First-principles data

P42/mnm CrO2 (100)/Cmcm TiSi2 (010), coincidence cell 3 was studied in r2SCAN+rVV10, where its W_sep equals 3.41 J/m^2, its shortest nearest-neighbour distance across the interface equals 1.76 angstrom and its work function difference (CrO2 minus TiSi2) equals 2.57 eV.

Fm-3m NaCl(100) on I4/mcm SrS2(001) was studied in r2SCAN+rVV10, where its W_sep equals 0.270 J/m^2, its shortest nearest-neighbour distance across the interface equals 2.89 angstrom and its interfacial dipole equals -0.265 eV.

Fd-3m LaPt2 (111)/Fm-3m BaSe (100) was studied in r2SCAN+rVV10, where its shortest nearest-neighbour distance across the interface equals 2.52 angstrom and its interfacial dipole equals 1.57 eV.

Pn-3m Cu2O (110)/Fd-3m Si (110), coincidence cell 2 was studied in r2SCAN+rVV10, where its W_sep equals 2.11 J/m^2, its shortest nearest-neighbour distance across the interface equals 1.73 angstrom and its interfacial dipole equals -0.815 eV.

Fm-3m CaF2 (111)/Fm-3m CeO2 (111) was studied in r2SCAN+rVV10, where its W_sep equals 1.42 J/m^2, its shortest nearest-neighbour distance across the interface equals 2.41 angstrom and its interfacial dipole equals -0.0346 eV.

Within r2SCAN+rVV10, Fm-3m Pt (110)/Pm-3m CsPbCl3 (100), coincidence cell 4 is found to have a shortest nearest-neighbour distance across the interface of 2.33 angstrom and an interfacial dipole of 0.802 eV.

Within r2SCAN+rVV10, Pm-3m BaMoO3 (110)/Pnma SrHfO3 (001), coincidence cell 3 is found to have a shortest nearest-neighbour distance across the interface of 2.06 angstrom and an interfacial dipole of -0.0716 eV.

Within r2SCAN+rVV10, Fm-3m LiI (110)/P-3m1 AgScSe2 (10-10) is found to have a W_sep of 0.461 J/m^2, a shortest nearest-neighbour distance across the interface of 2.53 angstrom and an interfacial dipole of -1.26 eV.

TiSi2 on AlP(001) was studied in r²SCAN, where its interfacial energy equals 1.36 J/m^2.

Within r2SCAN+rVV10, Pm-3m TmMg(110) on Pmc21 AlGaN2(100) [wurtzite (11-20)], fit 3 (remark: this method failed a lab check: work of separation) is found to have a W_sep of 2.56 J/m^2.

Within r²SCAN, intermetallic TaRe (Pm-3m) is found to have a D_calc of 18.84 g/cc, a cohesive energy (E_coh) of 8.26 eV atom⁻¹ and an electronic density of states at the Fermi level N(E_F) of 0.207 per eV per atom.

Fm-3m NaBr(100) on Pm-3m CsCl(110), fit 2 was studied in r2SCAN+rVV10 with HSE06 band edges, where its valence band step from CsCl to NaBr equals 0.355 eV and its conduction band step from CsCl to NaBr equals -0.895 eV.

La5Si3Br (P63/mcm) was studied in r2SCAN+rVV10, where its first-step aluminum uptake by weight of starting material equals 1.6 %.

Within r2SCAN+rVV10, C2/c Pd5B2(201) on R3c ZnSnO3(11-20) is found to have a shortest nearest-neighbour distance across the interface of 1.34 angstrom and an interfacial dipole of -0.882 eV.

Within r2SCAN+rVV10 with HSE06 band edges, Ce (111)/K-ended KMgF3 (001) is found to have an n-type barrier height of 2.51 eV.

the P42/mnm SnO2 (100)/Pnma CaSnO3 (001) heterojunction was studied in r2SCAN+rVV10 with HSE06 band edges, where its valence band step from CaSnO3 to SnO2 equals 0.444 eV and its conduction band step from CaSnO3 to SnO2 equals -0.911 eV.

Within r2SCAN+rVV10, Fm-3m Ag (111)/R-3m Ba3Nb2O8 (0001), coincidence cell 2 (remark: this method failed a lab check: work of separation) is found to have a W_sep of 0.422 J/m^2.

Within r2SCAN+rVV10, P3121 GaAsO4 (01-12)/P3121 GeO2 (01-11), coincidence cell 2 is found to have a shortest nearest-neighbour distance across the interface of 1.76 angstrom.

Sc(0001) on LiF(110) (rock salt structure) was studied in r2SCAN+rVV10 with HSE06 band edges, where its n-type barrier height equals 3.85 eV.

the junction between β-Ga1.75In0.25O3 and β-Ga2O3 on a (010) β-Ga2O3 substrate was studied in a dielectric-dependent hybrid with spin–orbit coupling (remark: this method failed a lab check: barrier for holes), where its valence band step from β-Ga2O3 to β-Ga1.75In0.25O3 equals -0.0427 eV.

Within r2SCAN+rVV10 with HSE06 band edges, MoTeS on PtSeTe (remark: unreliable, as it has next to no gap) is found to have a conduction band step from PtSeTe to MoTeS of -0.840 eV.

Within r2SCAN+rVV10, PtTeSe on Mo0.25W0.75Te2 is found to have an adhesion energy of 16.8 meV/Å^2, an interlayer spacing of 3.59 angstrom and an interfacial dipole of 0.335 eV.

Pnma SnSe (100) contacted by P21/m MoTe2 (001) was studied in r2SCAN+rVV10 with HSE06 band edges (remark: this method failed a lab check: a barrier's change between two metals on one substrate), where its n-type barrier height equals 0.890 eV and its p-type barrier height equals 0.0926 eV.

calcium cadmium hafnium oxide (CaCdHf2O6) (R-3) was studied in r²SCAN, where its formation energy from the elements equals -3.19 eV atom⁻¹.